Ta4W5Mo in P4/mmm, (110) surface, 9.0 Å film | BEEF-vdW | electronic DOS in a window of about ±0.2 eV centered on the Fermi energy: 0.730 states/eV per atom
orthorhombic Ba2La2SbAs in Cmcm | DFT (r2SCAN) | electronic DOS in a window of about ±0.4 eV centered on the Fermi energy: 0.960 states/eV per atom | isotropic shear modulus μ (Hill approximation): 17.03 GPa | Hill-averaged Young's modulus: 44.13 GPa | energy of mixing ΔE_mix (reference states: BaLaSb and BaLaAs, both in space group I4/mmm): 15.77 meV per atom | Voigt-Reuss-Hill Poisson ratio ν_VRH: 0.295 | polycrystalline longitudinal elastic wave velocity vl: 3.203 km/s
hexagonal Mg6MnGa2 in P-62m, (10-10) slab, 13.9 Å thick | DFT (r2SCAN) (remark: not the ground state; doubtful) | degree of spin polarisation around EF: -19.06 %
orthorhombic Ru4Ni in Immm, (001) slab, 6.5 Å thick | r2SCAN+rVV10 | surface energy σ: 3.2 J m-2
orthorhombic MgHgZnS3 in Imm2, (100) slab, 7.9 Å thick | hybrid DFT (HSE06) | average distance from each atom to its closest neighbor: 2.373 Å | z_max − z_min of the slab's atomic positions: 6.489 Å | smallest interatomic separation: 2.295 Å
monoclinic Ba3Ti3PO8 in Cm, dopants close together | r2SCAN+SOC (remark: doubtful: it includes the strain energy of another functional's geometry) | pair interaction energy E_int (negative values indicate attraction): -4.133 eV
rhombohedral TiMo4 in R-3m, (0001) slab, 4.5 Å thick | optB86b-vdW (remark: doubtful: it includes the strain energy of another functional's geometry) | surface energy σ: 3.2 J m-2
trigonal CdHgS2 in P3m1, (11-20) slab, 10.4 Å thick | PET-OMat-S (machine-learned potential) | surface energy σ: 0.2 J m-2
orthorhombic Cd2HgTe3 in Imm2, (010) slab, 6.9 Å thick | SevenNet-l3i5 (machine-learned potential) | surface energy σ: 0.2 J m-2
Ba3Fe2O8 in R-3m | CHGNet 0.3.0 (machine-learned potential) | isotropic shear modulus μ (Hill approximation): 10.24 GPa | Hill-averaged Young's modulus: 29.00 GPa | elastic constant C11: 59.19 GPa | elastic constant C12: 54.60 GPa | elastic constant C13: 46.54 GPa | elastic constant C33: 121.1 GPa
tetragonal NbIrNiZn in I-4m2 | DFT-PBEsol (remark: doubtful: the average over energy may be far from the value at the Fermi level itself, and can even change the other way) | electronic DOS in a window of about ±0.4 eV centered on the Fermi energy: 0.594 states/eV per atom
monoclinic Sr3Hg2SnGe in C2/c | DFT-PBEsol | density ρ: 6.671 g/cm³ | average distance from each atom to its closest neighbor: 3.012 Å | unit-cell edge length a: 6.481 Å | unit-cell parameter b: 20.29 Å | unit-cell parameter c: 6.484 Å | interaxial angle β in the conventional cell: 92.30 degrees
β-InSe, ruthenium dopant on an indium site (RuIn), 1 in every 16 substituted | r2SCAN+D3(BJ) | theoretical ε(lowest unoccupied) − ε(highest occupied): 0.000 eV
tetragonal CoNi3 in I4/mmm | DFT-PBEsol | total magnetic moment per atom: 0.9 μB per atom; vs experimental value: Co0.25Ni0.75 (alloy, Fm-3m): saturation moment per atom 0.89 μB
tetragonal CdZn4O5 in I-4, (100) slab, 14.7 Å thick | hybrid DFT (HSE06) | VBM depth below vacuum: 6.8 eV
tetragonal Cs4Ca4AsPSb2 in I4mm | DFT-PBEsol (remark: doubtful) | hole conductivity effective mass (directional harmonic mean): 1.617 mₑ